Computed values

TaWSi4 (space group Cmmm) by rev-vdW-DF2 => magnetic moment 0.0 μB per atom
NaBa3SiSb (space group Pmn2_1) by r2SCAN+rVV10 => formation energy -0.7 eV per atom
Ba3In2N4 (space group C2/c) by HSE => theoretical least direct gap 2.04 eV
LiLaSnSi (space group Cmcm) by r²SCAN => volume 22 Å³ per atom